pyrochlore Ta₂Sn₂O₇, geometry optimized with r2SCAN by r2SCANh => computed band gap 2.23 eV
chalcopyrite FeAgSe₂ by BEEF-vdW => computed band gap 0.25 eV [lab value: band gap = 0.23 eV (chalcopyrite)]
Sn₂BaS₅ (space group Pccn, #56), r2SCAN+rVV10 optimized structure by DD-RSH-CAM with spin-orbit coupling => computed band gap 2.90 eV [lab value: Sn2BaS5 (orthorhombic): band gap = 2.35 eV (single crystal, approximate value)]
LiGaO2 (space group Pna21), on the r2SCAN structure by r2SCAN0 => computed band gap 6.19 eV [lab value: band gap = 5.6 eV (orthorhombic)]
magnesium tetraboride (MgB₄) (space group Pnma, #62) by rVV10 => computed band gap 0.36 eV
alpha-Sn₂Hg₃K₂S₈ by AM05 => computed band gap 1.53 eV [lab value: band gap = 2.39 eV (α, orthorhombic)]
fangite (Tl₃AsS₄) by r2SCAN-L => computed band gap 1.80 eV [lab value: band gap = 1.8 eV]
In₃Ru (space group P4₂/mnm, #136) by vdW-DF3-opt2 => computed band gap 0.18 eV